DFT results

formula, space group, functional, remark, energy of formation [eV per atom], measured
NiLa, P6_3/mmc, DFT (r2SCAN), -, -0.24, "NiLa (CrB type, Cmcm): formation enthalpy -49.6 kJ/mol, or -0.257 eV/atom"
CoNi3Mn, I4mm, DFT (PBEsol), -, 0.09, -
Pt5Co3, Pmm2, SevenNet-0 (machine-learned potential), -, 0.04, -
Ir3FeNb4, I4/mmm, hybrid DFT (HSE06), -, -0.28, -
GaCo6Fe5, Immm, DFT (r2SCAN), -, -0.25, -
GaPt6Ta, Amm2, DFT (r2SCAN), -, -0.63, -
Ga2Au3Ni3, Pmmm, r2SCAN+rVV10, -, -0.15, -
MoFeSr2Se6, Fm-3m, DFT (r2SCAN), doubtful, -0.89, -
Ni2ZrSb, P6_3/mmc, MS-B86bl, -, -0.64, -
In2CuPd3, P3m1, DFT (PBEsol), -, -0.14, -
Zn3Hg2Be3S8, P3m1, PET-OMat-S (machine-learned potential), -, -0.64, -
AgLa4Mg3, P4/mmm, AM05, doubtful: it includes the strain energy of another functional's geometry, -0.11, -
Cd3Hg2Se5, R3m, DFT (r2SCAN), -, -0.55, -
SrBa2Na3AsSb2, Amm2, DFT-LDA, doubtful: it includes the strain energy of another functional's geometry, -0.95, -
SrCo2GeP, Cm, DFT (r2SCAN), doubtful: it includes the strain energy of another functional's geometry, -0.59, -
VInSrBaO6, F-43m, hybrid DFT (HSE06), doubtful: it includes the strain energy of another functional's geometry, -2.51, -